rock-salt cesium chloride [Fm-3m, no. 225], (110)-oriented surface, 4.9 Å film / LDA (remark: doubtful: it includes the strain energy of another functional's geometry) / E_surf: 0.22 J m⁻²
In2AuNi3 [I4mm, no. 107], (100)-oriented surface, 7.8 Å film / PBEsol / E_surf: 1.33 J m⁻²
ZrNbC2 [R-3m], (11-20) surface, 9.7 Å film / SevenNet-l3i5 (machine-learned potential) / E_surf: 2.56 J m⁻²
Na5Cl3I2 [C2/m], (100) surface, 6.1 Å film / PW91 / E_surf: 0.37 J m⁻²
TaVC2 [P4/mmm], (110) surface, 10.9 Å film / PBE / E_surf: 1.37 J m⁻²
chalcopyrite copper gallium sulfide [I-42d, no. 122], (110)-oriented surface, 9.4 Å film / PBEsol / E_surf: 0.54 J m⁻²
Al3GaO6 [R-3, no. 148], (11-20)-oriented surface, 9.8 Å film / PET-MAD-S 1.6 (machine-learned potential) / E_surf: 1.67 J m⁻²
rutile-type silica, (001)-oriented surface, 5.4 Å film / PBEsol / E_surf: 1.22 J m⁻² [expt.: SiO2 (amorphous): mean surface energy 0.259 J/m² (296 K, surface in air, HF solution calorimetry)]
Al3Ga2Sb5 [C2, no. 5], (100)-oriented surface, 19.4 Å film / PBEsol / E_surf: 0.83 J m⁻²
rock-salt HfN [Fm-3m], (110) surface, 19.3 Å film / LDA (remark: doubtful: it includes the strain energy of another functional's geometry) / E_surf: 3.24 J m⁻²
ZnBe3O4 [Amm2, no. 38], (010)-oriented surface, 17.0 Å film / MACE-MPA-0 (machine-learned potential) / E_surf: 1.18 J m⁻²
TaN (tantalum nitride) [P6_3/mmc, no. 194], (10-10)-oriented surface, 5.1 Å film / r2SCAN+SOC (remark: doubtful: it includes the strain energy of another functional's geometry) / E_surf: 2.27 J m⁻²
MgAgAs-type PbAuY, (110)-oriented surface, 9.5 Å film / r2SCAN (remark: doubtful: it includes the strain energy of another functional's geometry) / E_surf: 1.13 J m⁻²
WSBr [F-43m], (001) surface, 15.1 Å film / LDA (remark: doubtful: it includes the strain energy of another functional's geometry) / E_surf: 0.52 J m⁻²
Co [Fm-3m], (110) surface, 6.2 Å film / PET-OMat-S (machine-learned potential) / E_surf: 2.51 J m⁻² [expt.: Co (Fm-3m): mean surface energy 2.282 J/m² (high temperature, near melting point)]
monoclinic HfO2 [P21/c], (010) surface, 10.3 Å film / PBE (remark: doubtful: it includes the strain energy of another functional's geometry) / E_surf: 2.52 J m⁻²
Zn2Hg2S3Se [P3m1, no. 156], (11-20)-oriented surface, 10.2 Å film / PET-MAD-S 1.6 (machine-learned potential) / E_surf: 0.27 J m⁻²
Al4As3Sb [Cm], (010) surface, 6.2 Å film / r2SCAN / E_surf: 0.81 J m⁻²
AuSrSi3 [I4mm, no. 107], (100)-oriented surface, 4.4 Å film / MACE-MPA-0 (machine-learned potential) / E_surf: 0.63 J m⁻²
PtCoSi2 [Pmc2_1, no. 26], (010)-oriented surface, 5.9 Å film / PBEsol / E_surf: 2.37 J m⁻²
CoRuGeSi [P4mm], (110) surface, 4.4 Å film / PBEsol / E_surf: 1.48 J m⁻²
4H-silver [P6_3/mmc, no. 194], (0001)-oriented surface, 4.8 Å film / PBE / E_surf: 0.74 J m⁻² [expt.: Ag (Fm-3m): mean surface energy 1.14 J/m²]
2H-copper gallium oxide [P6_3/mmc, no. 194], (11-20)-oriented surface, 6.0 Å film / SevenNet-l3i5 (machine-learned potential) / E_surf: 0.77 J m⁻²
HfSiO4 (hafnium silicate) [Cmmm, no. 65], (010)-oriented surface, 13.0 Å film / LDA (remark: doubtful: it includes the strain energy of another functional's geometry) / E_surf: 1.56 J m⁻²